Na6GaNb3Si6O24 (P1) by an optimally tuned hybrid (PBE-based, with a spin-orbit correction) => min. direct gap minus E$_{g}$ (optimally tuned hybrid DFT) 0.02 eV
Zn$_{3}$Mo$_{2}$O$_{9}$ (zinc molybdenum oxide) (P2$_{1}$/m) by an optimally tuned hybrid (PBE-based, with a spin-orbit correction) => min. direct gap minus E$_{g}$ (optimally tuned hybrid DFT) 0.08 eV
Sm$_{3}$CuGeS$_{7}$ (P6$_{3}$) by an optimally tuned hybrid (PBE-based) (remark: 4f levels left out) => min. direct gap minus E$_{g}$ (optimally tuned hybrid DFT) 0.27 eV, tuned fraction of short-range exact exchange 27.5 %, position variance ⟨r²⟩ − ⟨r⟩² of the tuning Wannier function 2.52 Å²
ZnTe (zinc telluride) by an optimally tuned hybrid (PBE-based, with a spin-orbit correction) => min. direct gap minus E$_{g}$ (optimally tuned hybrid DFT) 0.00 eV
alpha-Si$_{3}$N$_{4}$ by an optimally tuned hybrid (PBE-based) => min. direct gap minus E$_{g}$ (optimally tuned hybrid DFT) 0.07 eV, tuned fraction of short-range exact exchange 29.4 %, position variance ⟨r²⟩ − ⟨r⟩² of the tuning Wannier function 1.23 Å²